The band of the Si-O stretch of OH bonded to Si (mixed with the bend of OH bonded to Si; motion of the slab's own bonds; the higher in wavenumber of 2 such; one mode per cell) at the reacting site after the step O-H* + SiMe3(OEt) → O-SiMe2(OEt)* + CH4 on amorphous SiO2 surface carrying 4.1 × 10¹⁴ OH/cm² (1.5 nm² surface cell) was studied in DFT (PBEsol) (remark: one small patch, and a learned potential made the glass; the product may have lower forms), where its mean length of the stretching bonds equals 1.606 Å.